DFT results

HISS predicts that the phosphorus–vacancy complex (PSi–VSi) in alpha-quartz silicon(IV) oxide (overall spin moment 1 μB when the defect charge is 0, 0 μB when it is -1, metastable arrangement when it is 0) (remark: such values missed their lab check) has an Eem for electron capture at q = 0 (vertical, if radiative) of 4.35 eV, a vertical photoionization energy for electron emission from charge state -1 of 7.86 eV, a vertical PL energy, valence band hole captured by the defect at q = -1 of 1.12 eV and an E_abs for hole photoemission to the valence band from q = 0 (vertical) of 4.63 eV.
HSE06 gives the magnesium–vacancy complex (MgSi–VSi) in 4H-carborundum (Si(k) and Si(k) sites, total magnetization 0 μ_B (q = 0) and 1 μ_B (q = -1), metastable structure at q = 0) (remark: the same atoms are lower as another defect; may be a broken-symmetry spin state; such energies were too low in their lab check) an Eem for electron capture at q = 0 (vertical, if radiative) of 2.09 eV, a vertical photoionization energy for electron emission from charge state -1 of 2.79 eV, a vertical PL energy, valence band hole captured by the defect at q = -1 of 0.35 eV and an E_abs for hole photoemission to the valence band from q = 0 (vertical) of 1.05 eV.
DD-r2SCAN predicts that the strontium–vacancy complex (SrHf–VO) in monoclinic hafnium(IV) oxide (oxygen site having 3 hafnium neighbours, mean distance 2.08 Å, excess of spin-up over spin-down worth 0 μB at charge +2 and 1 μB at charge +1, charge +2 relaxed to a metastable form) (remark: may be a broken-symmetry spin state; one charge is never the lowest (negative U); such values missed their lab check) has an Eem for electron capture at q = +2 (vertical, if radiative) of 4.28 eV.
HSE06 gives C on O's site in HfZrO4 (space group Pc) (on the O site with 2 Hf + 2 Zr neighbours at a mean 2.19 Å, and after taking an electron on the O site with 2 Hf + 2 Zr neighbours at a mean 2.19 Å, net spin 0 μB at charge +4 and 1 μB at charge +3, in a metastable form at charge +3) (remark: it has rearranged away from the named sites; the host also self-traps holes; such energies were too low in their lab check) a vertical PL energy, valence band hole captured by the defect at q = +3 of 2.95 eV.
HSE06 gives As on Zr's site in monoclinic ZrO2 (space group P21/c) (net spin 1 μB at charge -2 and 0 μB at charge -3) (remark: one charge is never the lowest (negative U); the same atoms are lower as another defect; the host also self-traps holes; such energies were too low in their lab check) a vertical PL energy, valence band hole captured by the defect at q = -3 of 3.70 eV.
HSE06 gives the calcium–vacancy complex (CaGa–VO) in β-gallium sesquioxide (Ga site: 4-fold O coordination, mean distance 1.84 Å, O site: 3-fold Ga coordination, mean distance 1.91 Å, net moment 1 μB (q = +2) and 0 μB (q = +1), metastable geometry for q = +1) (remark: such energies were too low in their lab check) an Eem for electron capture at q = +2 (vertical, if radiative) of 2.30 eV.
DD-r2SCAN predicts that As on Al's site in alpha-Al2O3 (space group R-3c) (net spin 1 μB at charge +1 and 0 μB at charge 0) (remark: one charge is never the lowest (negative U); such values missed their lab check) has an Eem for electron capture at q = +1 (vertical, if radiative) of 3.85 eV, a vertical photoionization energy for electron emission from charge state 0 of 7.10 eV, a vertical PL energy, valence band hole captured by the defect at q = 0 of 3.05 eV and an E_abs for hole photoemission to the valence band from q = +1 (vertical) of 6.30 eV.
DD-r2SCAN predicts that N on O's site in cubic Y2O3 (space group Ia-3) (net spin 1 μB at charge +4 and 2 μB at charge +3, in a metastable form at charge +3) (remark: it has rearranged away from the named sites; one charge is never the lowest (negative U); the host also self-traps holes; such values missed their lab check) has a vertical PL energy, valence band hole captured by the defect at q = +3 of 2.40 eV and an E_abs for hole photoemission to the valence band from q = +4 (vertical) of 4.61 eV.
DD-r2SCAN gives an iridium dopant on a titanium site (IrTi) in rutile (titanium(IV) oxide) (spin magnetic moments of 3 and 2 μB in charge states +2 and +1, respectively) (remark: depends on the cell's size; the host also self-traps holes; such values missed their lab check) a vertical PL energy, valence band hole captured by the defect at q = +1 of 0.30 eV and an E_abs for hole photoemission to the valence band from q = +2 (vertical) of 1.94 eV.
HSE06 predicts that the zinc–copper complex (Zn(Si)–Cuᵢ) in elemental silicon (spin magnetic moments of 1 and 0 μB in charge states 0 and -1, respectively) (remark: such energies were too low in their lab check) has an Eem for electron capture at q = 0 (vertical, if radiative) of 0.65 eV, a vertical photoionization energy for electron emission from charge state -1 of 0.88 eV, a vertical PL energy, valence band hole captured by the defect at q = -1 of 0.26 eV and an E_abs for hole photoemission to the valence band from q = 0 (vertical) of 0.49 eV.